Calculated properties

Q: What does rev-vdW-DF2 give for surface-bound AlH2(MeNC(Me)NMe) on Co(0001) (Me-amd: N,N'-dimethylacetamidinate)?
A: The zero-point energy change on adsorption is 0.02 eV, the net Bader charge on the adsorbate is 0.25 e, the work function change on adsorption (one adsorbate per 0.85 nm²) is -1.44 eV and the highest harmonic wavenumber of the adsorbate is 3076 cm-1.